compound	space group	system	functional	remark	result
diamond cubic silicon	Fd-3m	complex formed by interstitial Cr and a substitutional Ga dopant, charge +1, spin 2, about Cs symmetry, nucleus: Cr with 1 Ga at 2.46 Å and 9 Si at 2.52 to 2.82 Å, part of the defect and with the most spin	HSE06 hybrid DFT	-	spin density integrated over the atom's Voronoi cell 3.701 electrons; local s-channel spin population (PAW-sphere projection) 0.037 electrons; p contribution to the site's PAW-sphere spin magnetisation 0.038 electrons; atomic d spin population ρd (PAW sphere) 3.464 electrons
α-alumina	R-3c	complex formed by a Zr substitutional on Al and a N substitutional on O, charge +1, spin 1/2, about C1 symmetry, nucleus: Al with 5 O at 1.81 to 2.03 Å and 1 N at 1.93 Å, 1.93 Å from the atom with the most spin	PBEsol on HSE06 geometries	-	spin density integrated over the atom's Voronoi cell 0.000 electrons
ordered Hf0.5Zr0.5O2	Pc	complex formed by a Ti substitutional on Hf and a Sr substitutional on Hf, polar orthorhombic phase, Hf and Zr in alternate (001) planes, charge -1, spin 1/2, about C1 symmetry, nucleus: Hf with 7 O at 2.03 to 2.27 Å, 2.08 Å from the atom with the most spin	r²SCAN on HSE06 geometries	this charge is never the stable one	spin density integrated over the atom's Voronoi cell -0.013 electrons
anatase titanium dioxide	-	Ni substitutional on Ti, charge -1, spin 1/2, about D2d symmetry, nucleus: Ni with 6 O at 1.85 to 1.99 Å, part of the defect and with the most spin	r²SCAN on HSE06 geometries	-	spin density integrated over the atom's Voronoi cell 0.880 electrons
3C-silicon carbide	-	Cu substitutional on Si, 3C polytype, charge -1, spin 1, about C3v symmetry, nucleus: Cu with 4 C at 1.99 to 2.02 Å, part of the defect and with the most spin	DD-PBE0 on HSE06 geometries	-	spin density integrated over the atom's Voronoi cell 0.568 electrons
Si2N2O	Cmc21	N on O's site next to O on N's site, charge -1, spin 1/2, about C1 symmetry, nucleus: Si with 1 O at 1.61 Å and 2 N at 1.75 Å, with the most spin	r²SCAN on HSE06 geometries	this charge is never the stable one	spin density integrated over the atom's Voronoi cell 0.620 electrons
cubic yttrium oxide	Ia-3	complex formed by an O self-interstitial and an Al substitutional on Y, charge +1, spin 1/2, on the Y site with 6 O at a mean 2.28 Å, about C1 symmetry, nucleus: Y with 7 O at 2.23 to 2.51 Å, 2.25 Å from the atom with the most spin	HSE06 hybrid DFT	this charge is never the stable one	spin density integrated over the atom's Voronoi cell -0.012 electrons; local s-channel spin population (PAW-sphere projection) -0.001 electrons; p contribution to the site's PAW-sphere spin magnetisation -0.006 electrons; atomic d spin population ρd (PAW sphere) -0.014 electrons; Nf↑ − Nf↓ in the atom's PAW sphere -0.001 electrons
wurtzite aluminum nitride	-	complex formed by a Hf substitutional on Al and a Ga substitutional on Al, charge 0, spin 1/2, about C1 symmetry, nucleus: Hf with 5 N at 2.02 to 2.94 Å, part of the defect and with the most spin	PBEsol on HSE06 geometries	-	spin density integrated over the atom's Voronoi cell 0.263 electrons
monoclinic HfO2	P21/c	In on Hf's site next to In on Hf's site, charge -1, spin 1/2, about C1 symmetry, nucleus: Hf with 7 O at 2.04 to 2.27 Å, 4.78 Å from the atom with the most spin	DD-PBE0 on HSE06 geometries	this charge is never the stable one	spin density integrated over the atom's Voronoi cell 0.001 electrons
diamond-cubic Ge	Fd-3m	Bi on Ge's site next to a vacancy of Ge, at the measured lattice, charge 0, spin 1/2, about Cs symmetry, nucleus: Bi with 3 Ge at 2.76 to 2.77 Å, part of the defect, 3.28 Å from the atom with the most spin	PBEsol on HSE06 geometries	probably depends on the cell's size; sensitive to the k-mesh	spin density integrated over the atom's Voronoi cell 0.007 electrons
hafnium silicate	I41/amd	complex formed by an O vacancy and an Y substitutional on Hf, charge 0, spin 1/2, about Cs symmetry, nucleus: Si with 3 O at 1.61 to 1.62 Å, with the most spin	r²SCAN on HSE06 geometries	this charge is never the stable one	spin density integrated over the atom's Voronoi cell 0.548 electrons
wurtzite GaN	P63mc	Fe on Ga's site next to In on Ga's site, charge +1, spin 2, about Cs symmetry, nucleus: Fe with 4 N at 1.89 to 1.94 Å, part of the defect and with the most spin	r²SCAN on HSE06 geometries	-	spin density integrated over the atom's Voronoi cell 3.553 electrons
beta-silicon nitride	P63/m	complex formed by an O substitutional on N and a Hf substitutional on Si, charge 0, spin 1/2, on the N site with 3 Si at a mean 1.73 Å, about Cs symmetry, nucleus: Si with 4 N at 1.66 to 1.76 Å, 3.05 Å from the atom with the most spin, mean of 2 alike	PBEsol on HSE06 geometries	this charge is never the stable one	spin density integrated over the atom's Voronoi cell 0.014 electrons
zincite (zinc oxide)	-	Pb substitutional on Zn, charge +1, spin 1/2, about C3v symmetry, nucleus: Pb with 4 O at 2.17 to 2.19 Å, part of the defect and with the most spin	HSE06 hybrid DFT	-	spin density integrated over the atom's Voronoi cell 0.220 electrons; local s-channel spin population (PAW-sphere projection) 0.216 electrons; p contribution to the site's PAW-sphere spin magnetisation -0.044 electrons; atomic d spin population ρd (PAW sphere) -0.001 electrons
zinc-blende gallium arsenide	-	complex formed by a Ga-on-As antisite and a Ga-on-As antisite, charge -1, spin 1/2, about C1 symmetry, nucleus: As with 4 Ga at 2.45 to 2.49 Å, 4.14 Å from the atom with the most spin	DD-PBE0 on HSE06 geometries	sensitive to the k-mesh	spin density integrated over the atom's Voronoi cell 0.040 electrons
β-Ga2O3	C2/m	Fe on Ga's site next to Zn on Ga's site, charge +1, spin 3/2, on the Ga site with 4 O at a mean 1.84 Å and the Ga site with 6 O at a mean 2.00 Å, about C1 symmetry, nucleus: Fe with 6 O at 1.72 to 2.00 Å, part of the defect and with the most spin	r²SCAN on HSE06 geometries	the ground state is unsure	spin density integrated over the atom's Voronoi cell 2.402 electrons
ZrSiO4	I41/amd	F on O's site next to a vacancy of O, charge -2, spin 1/2, about Cs symmetry, nucleus: Si with 4 O at 1.63 to 1.67 Å, 2.8 Å from the atom with the most spin	PBEsol on HSE06 geometries	-	spin density integrated over the atom's Voronoi cell -0.006 electrons
monoclinic zirconia	P21/c	complex formed by interstitial F and a N substitutional on O, charge -1, spin 1/2, on the O site with 3 Zr at a mean 2.09 Å, about C1 symmetry, nucleus: F with 1 N at 2.16 Å, 3 Zr at 2.23 to 2.54 Å and 3 O at 2.36 to 2.47 Å, part of the defect, 2.16 Å from the atom with the most spin	HSE06 hybrid DFT	this charge is never the stable one	spin density integrated over the atom's Voronoi cell 0.081 electrons; local s-channel spin population (PAW-sphere projection) 0.006 electrons; p contribution to the site's PAW-sphere spin magnetisation 0.065 electrons
zinc-blende Si0.5Ge0.5	-	Ag substitutional on Si, an ordered alloy, charge -2, spin 1/2, about C1 symmetry, nucleus: Ag with 4 Ge at 2.44 to 2.49 Å, part of the defect, 2.49 Å from the atom with the most spin	HSE06 hybrid DFT	-	spin density integrated over the atom's Voronoi cell 0.154 electrons; local s-channel spin population (PAW-sphere projection) -0.001 electrons; p contribution to the site's PAW-sphere spin magnetisation 0.021 electrons; atomic d spin population ρd (PAW sphere) 0.048 electrons
rutile tin dioxide	P42/mnm	complex formed by a Nb substitutional on Sn and an Al substitutional on Sn, charge +1, spin 1/2, about Cs symmetry, nucleus: Nb with 6 O at 1.89 to 2.08 Å, part of the defect, 4.69 Å from the atom with the most spin	r²SCAN on HSE06 geometries	-	spin density integrated over the atom's Voronoi cell -0.001 electrons
zinc-blende GaP	F-43m	O on P's site next to Si on Ga's site, charge -1, spin 1/2, about C1 symmetry, nucleus: P with 4 Ga at 2.35 to 2.57 Å, 2.57 Å from the atom with the most spin	DD-PBE0 on HSE06 geometries	this charge is never the stable one	spin density integrated over the atom's Voronoi cell 0.041 electrons